Within HSE06, a Ge vacancy defect (VGe) in rutile germanium oxide (P42/mnm) (charge 0, spin 1, about Cs symmetry, nucleus: O with 1 O at 1.23 Å, part of the defect and with the most spin) (remark: a lower, rearranged state exists; the state is in doubt; the ground state is unsure) is found to have a PAW-sphere p spin population of the atom of 1.058 electrons.

Within ωB97M-V/SMD//B3LYP-D4 with no outer waters, the aqueous [Ru(C6H5N3)(H2O)5]²⁺ ion (octahedral, singlet, ligand bound by 1 ring N, protonated at ring N; ligand, in any protonation state: benzotriazole) is found to have a HOMO energy level (E_HOMO) of -8.188 eV, an E_LUMO (possibly a diffuse state) of 0.204 eV, a solvation energy from a continuum solvent model of -809.1 kJ mol⁻¹ and a molecular dipole moment referenced to the center of mass of 8.51 D.